Simulation summary

formula, symmetry, system, theory, remark, result
Nb4NiPdS8, P-1, -, WC, -, density of states within about 0.4 eV of the Fermi level 0.610 states/eV per atom
Heusler FeCo2In, "Fm-3m, cubic", -, DFT (PBEsol), -, density of states within about 0.4 eV of the Fermi level 0.599 states/eV per atom; spin polarisation near the Fermi level -26.08 %; largest spin moment on one atom 2.840 μB
fluorite-type radium fluoride, -, -, hybrid DFT (HSE06), -, bulk modulus 52 GPa
pyrite-type ruthenium(IV) oxide, -, "rhodium-on-ruthenium substitution (RhRu), 1 out of 8", r²SCAN-L, -, density of states within about 0.4 eV of the Fermi level 0.501 states/eV per atom
Ti8AlS9, R3m, far pair, hybrid DFT (HSE06), doubtful: it includes the strain energy of another functional's geometry, interaction energy of the pair (negative for attraction) 0.018 eV
BaMnP2O7, "P-1, triclinic", "neutral phosphorus-on-manganese antisite (PMn), simulation box of 44 atoms", hybrid DFT (HSE06), -, mean outward shift of the defect site's first shell of neighbours 0.144 Å; largest shift of a host atom 0.657 Å
TiWCr2N2, P4mm, -, DFT-LDA, -, density of states within about 0.2 eV of the Fermi level 0.429 states/eV per atom
bismuth oxytelluride (Bi2O2Te), "I4/mmm, tetragonal", -, mBEEF, -, density of states within about 0.4 eV of the Fermi level 0.054 states/eV per atom
CsIBr, "Cm, monoclinic", -, hybrid DFT (HSE06), -, shear modulus (Hill average) 1.52 GPa; Young's modulus (Hill average) 4.22 GPa; energy of mixing from CsBr2 and CsI2 in the C2/m structure -11.19 meV/atom; Poisson's ratio (Hill average) 0.385; longitudinal speed of sound in a polycrystal 1.548 km/s; transverse speed of sound in a polycrystal 0.669 km/s
Ta2WB2, P4/mbm, "(100) surface, 18.2 Å film", r²SCAN+SOC, -, work function 4.3 eV
Sc2GeTe, "R-3m, rhombohedral", "neutral scandium-on-germanium antisite (ScGe), simulation box of 28 atoms", DFT (r2SCAN), -, density of states within about 0.4 eV of the Fermi level 0.494 states/eV per atom
LiH2SeI, "Pmma, orthorhombic", "neutral lithium vacancy (VLi), 40-atom supercell, referenced to the pure elements", PET-OMat-S (machine-learned potential), -, defect formation energy 2.2 eV